Calculated properties

- IrAg (space group P-6m2), on the lattice of CoAg: PBE mean nearest-neighbor separation 2.709 angstrom, average of the 12 shortest interatomic distances from the Ir site 2.745 angstrom
- InGa2P3 (space group Imm2, orthorhombic), in the InGa2As3 lattice: r²SCAN mean nearest-neighbor separation 2.477 angstrom, average of the 4 shortest interatomic distances from the P site 2.520 angstrom
- W2Se3Te, sheet, +2% biaxial strain in its plane: PBE mean nearest-neighbor separation 2.589 angstrom, thickness between the outermost atoms 3.516 angstrom, minimum first-shell coordination distance d_min of Te 2.735 angstrom, largest Te–ligand distance in the first coordination shell 2.739 angstrom
- W4Nb3 (space group C2/m), on the lattice of W4Mo3: PBEsol mean nearest-neighbor separation 2.715 angstrom, average of the 8 shortest interatomic distances from the Nb site 2.726 angstrom
- CuTlO2 (space group R-3m, rhombohedral), in the NaTlO2 lattice: PBEsol mean nearest-neighbor separation 2.300 angstrom, average of the 6 shortest interatomic distances from the Cu site 2.204 angstrom
- HfTiSe2Te2, 2D form, uniaxial strain of +1.5% parallel to the shortest primitive vector, no Poisson relaxation: PBE mean nearest-neighbor separation 2.673 angstrom, thickness between the outermost atoms 3.327 angstrom, minimum first-shell coordination distance d_min of Hf 2.631 angstrom, largest Hf–ligand distance in the first coordination shell 2.913 angstrom
- Al3PAs2 (space group P3m1, trigonal), -3% uniaxial deformation along [11-20], cell otherwise fixed: PBE mean nearest-neighbor separation 2.406 angstrom, minimum first-shell coordination distance d_min of Al 2.376 angstrom, largest Al–ligand distance in the first coordination shell 2.465 angstrom
- Cs2BiAsO4 (space group C2, monoclinic), in the Cs2BiSbO4 lattice: PBE mean nearest-neighbor separation 2.221 angstrom, average of the 4 shortest interatomic distances from the As site 2.014 angstrom
- Li8WO6 (space group R-3), +3% biaxial strain in the (0001) plane, other dimensions held: PBEsol mean nearest-neighbor separation 1.969 angstrom, minimum first-shell coordination distance d_min of Li 1.927 angstrom, largest Li–ligand distance in the first coordination shell 2.589 angstrom
- Ag3Sb (space group Pmm2, orthorhombic), ε_biax = +1% in the (001) plane, all other strains zero: PBEsol mean nearest-neighbor separation 2.917 angstrom, minimum first-shell coordination distance d_min of Sb 2.954 angstrom, largest Sb–ligand distance in the first coordination shell 3.184 angstrom
- Mn6ZnGeC2 (space group P4/mmm, tetragonal), +2.25% shear, axes [100] and [001]: PBEsol mean nearest-neighbor separation 2.030 angstrom, minimum first-shell coordination distance d_min of Zn 2.655 angstrom, largest Zn–ligand distance in the first coordination shell 2.777 angstrom
- GeBi2Sb2Te7 (space group P-3m1), +1% biaxial strain in the (0001) plane, other dimensions held: rev-vdW-DF2 mean nearest-neighbor separation 3.069 angstrom, minimum first-shell coordination distance d_min of Te 3.029 angstrom, largest Te–ligand distance in the first coordination shell 3.282 angstrom
- ordered In0.5Al0.5Sb (space group Amm2, orthorhombic), +4.5% shear, axes [100] and [010]: r²SCAN mean nearest-neighbor separation 2.856 angstrom, minimum first-shell coordination distance d_min of In 2.873 angstrom, largest In–ligand distance in the first coordination shell 3.301 angstrom
- lanthanum hexaboride (LaB6) (space group Pm-3m, cubic), +1.5% uniaxial deformation along [001], cell otherwise fixed: r²SCAN mean nearest-neighbor separation 1.869 angstrom, minimum first-shell coordination distance d_min of La 3.055 angstrom, largest La–ligand distance in the first coordination shell 3.073 angstrom
- lithium fluoride (LiF) (space group Fm-3m, cubic), ε_biax = +1% in the (001) plane, all other strains zero: PBE mean nearest-neighbor separation 2.030 angstrom, minimum first-shell coordination distance d_min of F 2.030 angstrom, largest F–ligand distance in the first coordination shell 2.050 angstrom
- Sc5InN6 (space group Cmmm, orthorhombic), ε_biax = +2% in the (100) plane, all other strains zero: r²SCAN mean nearest-neighbor separation 2.256 angstrom, minimum first-shell coordination distance d_min of In 2.268 angstrom, largest In–ligand distance in the first coordination shell 2.391 angstrom
- Hf3W3Sb2 (space group R32, rhombohedral), in the Ti3W3Sb2 lattice: PBEsol mean nearest-neighbor separation 2.614 angstrom, average of the 14 shortest interatomic distances from the Hf site 2.956 angstrom
- Ba2ZrTiO6 (space group Fm-3m), -1.5% uniaxial strain along [111], other dimensions held: r²SCAN mean nearest-neighbor separation 2.168 angstrom, minimum first-shell coordination distance d_min of Zr 2.098 angstrom, largest Zr–ligand distance in the first coordination shell 2.098 angstrom
- Pb4Te3Se (space group Pm-3m), +2% uniaxial strain along [110], other dimensions held: PBEsol mean nearest-neighbor separation 3.175 angstrom, minimum first-shell coordination distance d_min of Se 3.175 angstrom, largest Se–ligand distance in the first coordination shell 3.207 angstrom
- eta-AuSn4 (space group Ccce, orthorhombic), ε_biax = +1.6% in the (010) plane, all other strains zero: PBE mean nearest-neighbor separation 2.935 angstrom, minimum first-shell coordination distance d_min of Sn 2.935 angstrom, largest Sn–ligand distance in the first coordination shell 3.128 angstrom
- YSc2InN4 (space group R3m, rhombohedral), ε_biax = +1.5% in the (0001) plane, all other strains zero: PBE mean nearest-neighbor separation 2.335 angstrom, minimum first-shell coordination distance d_min of N 2.287 angstrom, largest N–ligand distance in the first coordination shell 2.406 angstrom
- HfVB2 (space group Pmn2_1, orthorhombic), +1.5% shear, axes [001] and [010]: PBEsol mean nearest-neighbor separation 2.069 angstrom, minimum first-shell coordination distance d_min of V 2.232 angstrom, largest V–ligand distance in the first coordination shell 2.311 angstrom
- CoNi2Si6 (space group Immm, orthorhombic), +3% uniaxial deformation along [100], cell otherwise fixed: PBEsol mean nearest-neighbor separation 2.317 angstrom, minimum first-shell coordination distance d_min of Co 2.303 angstrom, largest Co–ligand distance in the first coordination shell 2.342 angstrom
- ordered Sc0.5In0.5N (space group C2/m, monoclinic), ε_biax = -2.25% in the (001) plane, all other strains zero: PBEsol mean nearest-neighbor separation 2.211 angstrom, minimum first-shell coordination distance d_min of Sc 2.181 angstrom, largest Sc–ligand distance in the first coordination shell 2.268 angstrom